| crystal | case | theory | remark | 0 K thermochemical threshold energy [eV] |
|---|---|---|---|---|
| gas-phase dissociative ionization e⁻ + AsPhCl2 → AsCl2 + Ph⁺ + 2 e⁻ | - | B2GP-PLYP-D3(BJ)//ωB97X-D3(BJ) | not checked against measurements | 11.34 |
| gas-phase ion-pair formation e⁻ + Mg(OEt)2 → Mg(OEt)⁻ + OEt⁺ (rearranged) + e⁻ | - | PBE0-D3(BJ)//ωB97X-D3(BJ) | not checked against measurements | 8.93 |
| dissociative electron attachment to gas-phase SO(OH)2 forming OH⁻ and SO(OH) | parent molecule: sulfurous acid | r2SCAN-D4//ωB97X-D3(BJ) | not checked against measurements | 1.38 |
| gas-phase dissociative ionization e⁻ + GaMe(vinyl) → GaMe⁺ + C2H3 + 2 e⁻ | - | CCSD(T)//ωB97X-D3(BJ) | not checked against measurements | 9.62 |